When Hf$_2$Ni$_3$CuAl$_2$ intermetallic (P3m1) is calculated with r²SCAN+rVV10, the near-Fermi-level density of states (DOS, window half-width ≈ 0.4 eV) is 0.463 states/eV per atom.

We ran r²SCAN on a neutral missing tantalum atom (V$_{Ta}$) (site 3 of 3) in tantalum tungsten carbide Ta$_5$WC$_6$ (C2/m) (36-atom cell) and found that its near-Fermi-level density of states (DOS, window half-width ≈ 0.4 eV) is 0.256 states/eV per atom.

When NbRhAu intermetallic (I4mm) is calculated with OFR2, the near-Fermi-level density of states (DOS, window half-width ≈ 0.4 eV) is 0.603 states/eV per atom.

When the zirconium titanium nitride ZrTi$_3$N (Pm-3m) is calculated with DFT-LDA, the near-Fermi-level density of states (DOS, window half-width ≈ 0.4 eV) is 0.979 states/eV per atom.

We ran HSE03 on Hg substituting for Al in ZrAuAl2 (P4/mmm) (1 in 16) and found that its near-Fermi-level density of states (DOS, window half-width ≈ 0.4 eV) is 0.361 states/eV per atom.

We ran r²SCAN on ordered Sn$_{0.3}$Si$_{0.7}$ (Imm2) and found that its near-Fermi-level density of states (DOS, window half-width ≈ 0.4 eV) is 0.083 states/eV per atom.

When Pd substituting for Ni (site 2 of 2) in Fe3Co2Ni2 (R3m) (25% Pd) is calculated with GGA-PBEsol, the near-Fermi-level density of states (DOS, window half-width ≈ 0.4 eV) is 1.295 states/eV per atom, the DOS spin polarization near E$_F$ is -40.08 %, the net spin magnetic moment per cell is 23.65 Bohr magnetons and the maximum local spin moment is 2.666 Bohr magnetons.

When an iron dopant on a ruthenium site (Fe$_{Ru}$) in barium calcium ruthenium oxide Ba$_3$CaRu$_2$O$_9$ (P-3m1) (25% Fe) is calculated with LAK, the near-Fermi-level density of states (DOS, window half-width ≈ 0.4 eV) is 0.043 states/eV per atom, the net spin magnetic moment per cell is 0.013 Bohr magnetons and the maximum local spin moment is 2.627 Bohr magnetons.

When a barium dopant on a strontium site (Ba$_{Sr}$) in ordered Sr$_{0.5}$Ca$_{0.5}$N$_2$ (C2) (1 in 4) is calculated with PBEsol+SOC, the near-Fermi-level density of states (DOS, window half-width ≈ 0.4 eV) is 0.447 states/eV per atom.

When the manganese tin indium sulfide MnSnIn$_4$S$_8$ (R3m) is calculated with HSE (remark: not the ground state), the near-Fermi-level density of states (DOS, window half-width ≈ 0.4 eV) is 0.140 states/eV per atom, the DOS spin polarization near E$_F$ is -3.49 % and the maximum local spin moment is 3.931 Bohr magnetons.

When a neutral missing zinc atom (V$_{Zn}$) in RuAuZn$_2$ intermetallic (P4/mmm) (32-atom cell) is calculated with GGA-PBEsol, the near-Fermi-level density of states (DOS, window half-width ≈ 0.4 eV) is 0.512 states/eV per atom.

We ran r²SCAN-L on Pd$_8$AuIn$_2$ intermetallic (C2/m) and found that its near-Fermi-level density of states (DOS, window half-width ≈ 0.4 eV) is 0.608 states/eV per atom.

When a molybdenum dopant on a vanadium site (Mo$_{V}$) in VZn$_7$ intermetallic (Fm-3m) (1 in 4) is calculated with r²SCAN+rVV10 (remark: doubtful), the near-Fermi-level density of states (DOS, window half-width ≈ 0.4 eV) is 0.309 states/eV per atom.

We ran r²SCAN+SOC on CaLaAuCu intermetallic (F-43m) and found that its near-Fermi-level density of states (DOS, window half-width ≈ 0.4 eV) is 0.640 states/eV per atom.

We ran r²SCAN+SOC on a lanthanum dopant on a calcium site (La$_{Ca}$) (14-fold site) in Ca$_4$AuAg$_2$In intermetallic (R-3m) (1 in 16) and found that its near-Fermi-level density of states (DOS, window half-width ≈ 0.4 eV) is 0.543 states/eV per atom.

We ran DFT-LDA on MgPtAl intermetallic (Pnma) and found that its near-Fermi-level density of states (DOS, window half-width ≈ 0.4 eV) is 0.345 states/eV per atom.